tetragonal SrCuAs2 in P4/nmm
functional: r2SCAN meta-GGA
bandwidth of hyperbolic dispersion: 1.39 eV
average interband ε₂ between 800 and 2500 nm: 15

Ca2Mg6Zn in C2/m
functional: r2SCAN meta-GGA
bandwidth of hyperbolic dispersion: 0.00 eV
average interband ε₂ between 800 and 2500 nm: 55

tetragonal ScHfRh2 in P4/mmm
functional: r2SCAN meta-GGA
bandwidth of hyperbolic dispersion: 0.00 eV
average interband ε₂ between 800 and 2500 nm: 20

rhombohedral CaNiRh2Ga4 in R-3m
functional: r2SCAN meta-GGA
bandwidth of hyperbolic dispersion: 0.00 eV
average interband ε₂ between 800 and 2500 nm: 29

rhombohedral Sc4Pd2AgGa in R-3m
functional: r2SCAN meta-GGA
bandwidth of hyperbolic dispersion: 0.00 eV
average interband ε₂ between 800 and 2500 nm: 22

trigonal Sr2Al7 in P-3m1
functional: r2SCAN meta-GGA
bandwidth of hyperbolic dispersion: 0.00 eV
average interband ε₂ between 800 and 2500 nm: 51

tetragonal Sc4NiPd3 in P4/mmm
functional: r2SCAN meta-GGA
bandwidth of hyperbolic dispersion: 0.00 eV
average interband ε₂ between 800 and 2500 nm: 11

Sc6AsP2Se3 in C2/m
functional: r2SCAN meta-GGA
bandwidth of hyperbolic dispersion: 0.11 eV
average interband ε₂ between 800 and 2500 nm: 5.5

orthorhombic La3CoSn7 in Amm2
functional: r2SCAN meta-GGA
bandwidth of hyperbolic dispersion: 0.00 eV
average interband ε₂ between 800 and 2500 nm: 39

tetragonal Hf2TaFe in P4/mmm
functional: r2SCAN meta-GGA
bandwidth of hyperbolic dispersion: 0.00 eV
average interband ε₂ between 800 and 2500 nm: 42

La4RuAu3 in Pm
functional: r2SCAN meta-GGA
bandwidth of hyperbolic dispersion: 0.00 eV
average interband ε₂ between 800 and 2500 nm: 40

trigonal Ca3Pd9GeB2 in P-3m1
functional: r2SCAN meta-GGA
bandwidth of hyperbolic dispersion: 0.00 eV
average interband ε₂ between 800 and 2500 nm: 31

orthorhombic Ag2Ga3Sn in Cmcm
functional: r2SCAN meta-GGA
bandwidth of hyperbolic dispersion: 0.00 eV
average interband ε₂ between 800 and 2500 nm: 90

Mg4NiBi in C2/c
functional: r2SCAN meta-GGA
bandwidth of hyperbolic dispersion: 0.00 eV
average interband ε₂ between 800 and 2500 nm: 31

orthorhombic Nb3VB7 in Cmcm
functional: r2SCAN meta-GGA
bandwidth of hyperbolic dispersion: 0.00 eV
average interband ε₂ between 800 and 2500 nm: 61

orthorhombic LaPd in Cmcm
functional: r2SCAN meta-GGA
bandwidth of hyperbolic dispersion: 0.00 eV
average interband ε₂ between 800 and 2500 nm: 18

tetragonal Y2ScAl in P4/mmm
functional: r2SCAN meta-GGA
bandwidth of hyperbolic dispersion: 0.00 eV
average interband ε₂ between 800 and 2500 nm: 36

rhombohedral La6RuIr in R-3
functional: r2SCAN meta-GGA
bandwidth of hyperbolic dispersion: 0.00 eV
average interband ε₂ between 800 and 2500 nm: 37

orthorhombic NbPdAu in Pnma
functional: r2SCAN meta-GGA
bandwidth of hyperbolic dispersion: 0.00 eV
average interband ε₂ between 800 and 2500 nm: 31

tetragonal La2IrPt3Ga4 in P-4m2
functional: r2SCAN meta-GGA
bandwidth of hyperbolic dispersion: 0.00 eV
average interband ε₂ between 800 and 2500 nm: 39

monoclinic Ag4Zn5Al2 in P2/m
functional: r2SCAN meta-GGA
bandwidth of hyperbolic dispersion: 0.00 eV
average interband ε₂ between 800 and 2500 nm: 43

tetragonal Ti3Al5 in I4/mmm
functional: r2SCAN meta-GGA
bandwidth of hyperbolic dispersion: 0.00 eV
average interband ε₂ between 800 and 2500 nm: 30

orthorhombic Ca5Al2 in Ibam
functional: r2SCAN meta-GGA
bandwidth of hyperbolic dispersion: 0.00 eV
average interband ε₂ between 800 and 2500 nm: 34

tetragonal Sr2MgAg3In4 in P-4m2
functional: r2SCAN meta-GGA
bandwidth of hyperbolic dispersion: 0.00 eV
average interband ε₂ between 800 and 2500 nm: 28